Calculated properties

crystal	space group	system	method	remark	transverse ordinary magnetoresistance Δρ/ρ$_{0}$ (three-axis mean, B × mean free path = 100 T·nm) [%]	transverse ordinary magnetoresistance Δρ/ρ$_{0}$ (three-axis mean, B × mean free path = 1000 T·nm) [%]	longitudinal orbital magnetoresistance Δρ/ρ at Bℓ = 100 T nm, averaged over three axes [%]	longitudinal orbital magnetoresistance Δρ/ρ at Bℓ = 1000 T nm, averaged over three axes [%]
rubidium-intercalated graphite (RbC$_{8}$)	-	r2SCAN structure, axes a < b < c	PBEsol + Boltzmann transport with a constant mean free path	not checked against measurements	1.6	52	0.94	27
C54 TiSi2	Fddd	r2SCAN structure, axes a < b < c	LAK + Boltzmann transport with a constant mean free path	not checked against measurements	0.57	24	0.27	10
Rb$_{5}$Cd$_{2}$Tl$_{11}$	Amm2	r2SCAN structure, axes a < c < b	PBEsol + Boltzmann transport with a constant mean free path	not checked against measurements	6.7	150	3.6	31
cubic Laves phase HfW$_{2}$	-	r2SCAN structure	r²SCAN with spin–orbit coupling + Boltzmann transport with a constant mean free path	not checked against measurements	0.66	27	0.098	3.5
orthorhombic Cu$_{2}$GeSe$_{3}$	-	r2SCAN structure, axes a < c < b	r²SCAN + Boltzmann transport with a constant mean free path	not checked against measurements; it has a gap, or nearly one, in some functional, so may be no metal	2.4	89	0.75	10
hexagonal close-packed Zn	-	r2SCAN structure	PBEsol + Boltzmann transport with a constant mean free path	not checked against measurements	1.7	33	0.46	12
Ni$_{2}$HfSb	P6$_{3}$/mmc	r2SCAN structure	r²SCAN with spin–orbit coupling + Boltzmann transport with a constant mean free path	not checked against measurements	1.3	38	0.36	11
ScCd3	P63/mmc	r2SCAN structure	HSE06 + Boltzmann transport with a constant mean free path	not checked against measurements	1.6	56	0.56	14